First-principles data

| Crystal | Space group | System | Method | Remark | Result |
|---|---|---|---|---|---|
| Ta₄FeIr₃ intermetallic | No. 139 | with the lattice vectors of Hf₄FeIr₃ | PBEsol+DMFT | - | maximum PM-phase persistent d-shell moment 1.907 Bohr magnetons; largest instantaneous d-shell magnetic moment 2.294 Bohr magnetons |
| Mg₃NbO₄ (magnesium niobium oxide) | No. 65 | - | PBEsol+DMFT | - | maximum PM-phase persistent d-shell moment 1.304 Bohr magnetons; largest instantaneous d-shell magnetic moment 1.878 Bohr magnetons |
| Y₆NiGe₂ (yttrium nickel germanide) | No. 189 | -2% (101̄0) biaxial strain | PBEsol+DMFT | - | maximum PM-phase persistent d-shell moment 0.060 Bohr magnetons; largest instantaneous d-shell magnetic moment 1.045 Bohr magnetons; quasiparticle mass enhancement 1/Z 1.026 |
| NaFeAs₂O₆ | No. 146 | - | PBEsol+DMFT | not the ground state | maximum PM-phase persistent d-shell moment 4.693 Bohr magnetons; largest instantaneous d-shell magnetic moment 4.722 Bohr magnetons |
| Co2Al3 | P-3m1 | -2% biaxial strain in the (11-20) plane | PBEsol+DMFT | - | maximum PM-phase persistent d-shell moment 0.156 Bohr magnetons; largest instantaneous d-shell magnetic moment 1.320 Bohr magnetons; quasiparticle mass enhancement 1/Z 1.308 |
| Ni₄BGe | No. 123 | - | PBEsol+DMFT | - | maximum PM-phase persistent d-shell moment 0.014 Bohr magnetons; largest instantaneous d-shell magnetic moment 1.016 Bohr magnetons; quasiparticle mass enhancement 1/Z 1.254 |
| TaFeN₄ (tantalum iron nitride) | No. 18 | - | PBEsol+DMFT | - | maximum PM-phase persistent d-shell moment 0.637 Bohr magnetons; largest instantaneous d-shell magnetic moment 1.678 Bohr magnetons; quasiparticle mass enhancement 1/Z 1.672 |
| FeCo2Pd | P4/mmm | - | PBEsol+DMFT | - | maximum PM-phase persistent d-shell moment 2.430 Bohr magnetons; largest instantaneous d-shell magnetic moment 2.704 Bohr magnetons |